First-principles data

Within r2SCAN meta-GGA, CaRh₄Ga₂Si (R-3m) is found to have an average QTAIM atomic volume of Ca of 12.4 Å^3, an average QTAIM atomic volume of Rh of 18.5 Å^3, an average QTAIM atomic volume of Ga of 13.6 Å^3 and an average QTAIM atomic volume of Si of 9.2 Å^3. CrVI4 (P-1) was studied in r²SCAN+U+rVV10, where its number of 3d electrons per chromium atom in filled states equals 4.7, its Cr 3d-band center vs. VBM (occupied states) equals -2.19 eV, its number of 3d electrons per vanadium atom in filled states equals 3.7, its V 3d-band center vs. VBM (occupied states) equals -1.47 eV, its number of 5p electrons per iodine atom in filled states equals 5.4 and its I 5p-band center vs. VBM (occupied states) equals -3.10 eV. Within r²SCAN+rVV10, Rb₆I₂BrCl₂ (C2/m) is found to have a plasma frequency ωp of 0.21 eV, a √⟨v_F²⟩ of 1.45 ×10⁵ m/s, a lowest plasma frequency ωp of 0.21 eV, an ωp,max of 0.22 eV and a degree of spin polarization of the current of -73 %. Within r²SCAN+rVV10 shifted to the HSE06 gap, Tl₃La₂PuTe₆ (C2/m) is found to have a long-wavelength limit of the optical refractive index n∞ of 2.85, a clamped-ion dielectric permittivity ε(∞) of 8.13, an optical constant n at 589 nm of 3.17, a double refraction at long wavelengths of 0.051, a 589 nm birefringence of 0.133 and a direct-transition absorption onset at α = 1 × 10⁴ cm⁻¹ of 1.58 eV.